Calculated properties

When RhV (space group Pm-3m, #221) is calculated with r²SCAN, the net magnetic moment is 0.98 μB per atom. Measurements on Fe5Si3 (D8_8 (Mn5Si3 type), P63/mcm) find a saturation moment per atom of 0.606 μB (0 K). When Fe5Si3 (space group R-3m, #166) is calculated with r²SCAN, the net magnetic moment is 0.00 μB per atom. When K2Mg(CO3)2 (potassium magnesium carbonate) (space group R-3m, #166) is calculated with PBE0, the net magnetic moment is 0.00 μB per atom. We ran r2SCAN+rVV10 on LiNaS (space group P-43m, #215) and found that its net magnetic moment is 0.00 μB per atom. When B2SeS2 (space group P1) is calculated with r2SCAN+rVV10, the net magnetic moment is 0.00 μB per atom. When MgCl2 (magnesium dichloride) (space group P-3m1, #164) is calculated with PBE, the net magnetic moment is 0.00 μB per atom. We ran r2SCAN+rVV10 on Mn3Cu2Te4 (space group I-42m, #121) and found that its net magnetic moment is 0.00 μB per atom. When VHTe2 (space group P63/mmc, #194) is calculated with r2SCAN+rVV10, the net magnetic moment is 0.00 μB per atom. We ran r²SCAN on TaRuSr2O6 (space group C2/m, #12) and found that its net magnetic moment is 0.10 μB per atom. When Au3Mg (space group Pmmn, #59) is calculated with r²SCAN, the net magnetic moment is 0.00 μB per atom. When VRbO2 (space group I-42d, #122) is calculated with r2SCAN+rVV10, the net magnetic moment is 0.50 μB per atom. We ran r²SCAN on ScYNa2O4 (space group I-4m2, #119) and found that its net magnetic moment is 0.00 μB per atom. We ran PBE on C15 Be2Nb and found that its net magnetic moment is 0.00 μB per atom. We ran r²SCAN on VThN3 (space group R3c, #161) and found that its net magnetic moment is 0.00 μB per atom. When Cr3AsN (space group I4/mcm, #140) is calculated with PBE, the net magnetic moment is 0.12 μB per atom. We ran r2SCAN+rVV10 on Hf2NS2 (space group R-3m) and found that its net magnetic moment is 0.00 μB per atom.